According to AM05, osbornite (TiN) (-1.5% biaxial strain in the (001) plane) has a lowest optical phonon at the zone centre (negative if imaginary) of 517.6 cm⁻¹. According to DFT-PBE, cubic AlAuY (F-43m, cubic) has a lowest optical phonon at the zone centre (negative if imaginary) of 132.3 cm⁻¹. According to Vashishta (force field), β-SiC (+3% uniaxial strain along [110], other dimensions held) has a lowest optical phonon at the zone centre (negative if imaginary) of 810.1 cm⁻¹. According to SevenNet-l3i5 (machine-learned potential), tetragonal FeCdO<sub>2</sub> (P4/mmm, tetragonal) has a lowest optical phonon at the zone centre (negative if imaginary) of -197.3 cm⁻¹. At the DFT-PBE level, LiInTe2 (R3m) shows a lowest optical phonon at the zone centre (negative if imaginary) of 34.77 cm⁻¹. According to PET-MAD-S 1.6 (machine-learned potential), tetragonal ordered Mg<sub>0.2</sub>Zn<sub>0.8</sub>S (I-4m2, tetragonal) has a lowest optical phonon at the zone centre (negative if imaginary) of 64.66 cm⁻¹. At the PET-MAD-S 1.6 (machine-learned potential) level, MgO (P42/mnm) shows a lowest optical phonon at the zone centre (negative if imaginary) of 109.0 cm⁻¹. According to MACE-MPA-0 (machine-learned potential), tetragonal Pd<sub>3</sub>Co<sub>3</sub>Mn<sub>2</sub> (P-4m2, tetragonal) has a lowest optical phonon at the zone centre (negative if imaginary) of 102.0 cm⁻¹. At the PET-MAD-S 1.6 (machine-learned potential) level, orthorhombic RuZrSi<sub>2</sub> (Pmc2<sub>1</sub>, orthorhombic) shows a lowest optical phonon at the zone centre (negative if imaginary) of 78.33 cm⁻¹. According to DFT-PBE, tetragonal CdSiBi<sub>2</sub> (P-4m2, tetragonal) has a lowest optical phonon at the zone centre (negative if imaginary) of 24.07 cm⁻¹. According to PET-OMat-S+D3(BJ) (machine-learned potential), CuPt-ordered Ga<sub>0.5</sub>Al<sub>0.5</sub>As (-1.5% uniaxial strain along [0001]) has a lowest optical phonon at the zone centre (negative if imaginary) of 57.64 cm⁻¹. According to PET-OMat-S (machine-learned potential), cubic TiZrBa<sub>2</sub>O<sub>6</sub> (Fm-3m, cubic) (-1% biaxial strain in the (001) plane) has a lowest optical phonon at the zone centre (negative if imaginary) of -64.91 cm⁻¹. At the DFT-PBEsol level, orthorhombic TaLuO<sub>4</sub> (Pnc2, orthorhombic) shows a lowest optical phonon at the zone centre (negative if imaginary) of 91.26 cm⁻¹. At the MACE-MPA-0 (machine-learned potential) level, La2Si3N4O3 (P-421m) shows a lowest optical phonon at the zone centre (negative if imaginary) of 74.20 cm⁻¹. According to DFT-PBEsol, trigonal ordered In<sub>0.5</sub>Ga<sub>0.5</sub>As (P3m1, trigonal) (-0.5% biaxial strain in the (0001) plane) has a lowest optical phonon at the zone centre (negative if imaginary) of 44.15 cm⁻¹. At the MACE-MPA-0 (machine-learned potential) level, CrVO3 (R-3) shows a lowest optical phonon at the zone centre (negative if imaginary) of 199.5 cm⁻¹. According to MACE-MPA-0 (machine-learned potential), Cu2O (Pn-3m) (+1.5% uniaxial strain along [110]) has a lowest optical phonon at the zone centre (negative if imaginary) of 55.21 cm⁻¹. At the DFT-PBE level, a sheet of WSSe (-1% biaxial strain in its plane) shows a lowest optical phonon at the zone centre (negative if imaginary) of 189.9 cm⁻¹. According to DFT-PBEsol, ilmenite-type SnZnO<sub>3</sub> has a lowest optical phonon at the zone centre (negative if imaginary) of 115.3 cm⁻¹. According to MACE-MPA-0 (machine-learned potential), tetragonal MoLa<sub>2</sub>SbTe<sub>2</sub> (P-4m2, tetragonal) has a lowest optical phonon at the zone centre (negative if imaginary) of 14.66 cm⁻¹. At the PET-MAD-S 1.6 (machine-learned potential) level, trigonal Hg<sub>4</sub>Zn<sub>2</sub>S<sub>3</sub>Te<sub>3</sub> (P3m1, trigonal) shows a lowest optical phonon at the zone centre (negative if imaginary) of 15.08 cm⁻¹. At the MACE-MPA-0+D3(BJ) (machine-learned potential) level, trigonal MoSSe (P-3m1, trigonal) (-4.5% biaxial strain in the (0001) plane, other dimensions held) shows a lowest optical phonon at the zone centre (negative if imaginary) of 29.78 cm⁻¹. At the DFT-PBE level, tetragonal In<sub>4</sub>CuPd (I422, tetragonal) shows a lowest optical phonon at the zone centre (negative if imaginary) of 72.60 cm⁻¹. According to GFN1-xTB (tight binding), orthorhombic ordered AlP<sub>0.25</sub>As<sub>0.75</sub> (Amm2, orthorhombic) has a lowest optical phonon at the zone centre (negative if imaginary) of 47.90 cm⁻¹. According to DFT-r2SCAN, Cu3Au-type InPt<sub>3</sub> has a lowest optical phonon at the zone centre (negative if imaginary) of 98.67 cm⁻¹. According to r2SCAN+D4, Mg2ZnO3 (P-3m1) (+1.6% uniaxial strain along [0001], other dimensions held) has a lowest optical phonon at the zone centre (negative if imaginary) of 135.0 cm⁻¹, a mean electronic relative permittivity of 3.467, a long-wavelength refractive index (mean over directions) of 1.862 and a birefringence (extraordinary less ordinary index) of -0.009. At the MACE-MPA-0 (machine-learned potential) level, tetragonal WSiC<sub>2</sub> (P-4m2, tetragonal) shows a lowest optical phonon at the zone centre (negative if imaginary) of 194.8 cm⁻¹. At the PBE+SOC level, tetragonal CsNaTe (P4/nmm, tetragonal) shows a lowest optical phonon at the zone centre (negative if imaginary) of -76.92 cm⁻¹. According to MACE-MPA-0 (machine-learned potential), monoclinic Al<sub>5</sub>InPAs<sub>5</sub> (Cm, monoclinic) has a lowest optical phonon at the zone centre (negative if imaginary) of 60.55 cm⁻¹. According to PET-OMat-S (machine-learned potential), tetragonal TcReO<sub>6</sub> (P4/mmm, tetragonal) has a lowest optical phonon at the zone centre (negative if imaginary) of 38.60 cm⁻¹. At the DFT (LDA) level, rhombohedral Sb (R-3m) (+1% biaxial strain in the (0001) plane) shows a lowest optical phonon at the zone centre (negative if imaginary) of 92.71 cm⁻¹. According to PET-MAD-S 1.6 (machine-learned potential), trigonal ordered AlSb<sub>0.75</sub>As<sub>0.25</sub> (P3m1, trigonal) has a lowest optical phonon at the zone centre (negative if imaginary) of 44.35 cm⁻¹.